Sc$_2$YN$_3$ in P$\bar{3}$m1 | PET-OMat-S (machine-learned potential) | bulk modulus: 178 GPa
PbGe$_2$ in P$\bar{3}$m1 | PET-OMAD-S (machine-learned potential) | bulk modulus: 46 GPa
Cu$_2$Co$_2$PAs in P4mm | PET-OMat-S (machine-learned potential) | bulk modulus: 156 GPa
rock salt vanadium(III) nitride | PBEsol | bulk modulus: 345 GPa [measured: VN (B1, Fm-3m): bulk modulus 268 GPa (film on MgO substrate, may not reflect bulk value)]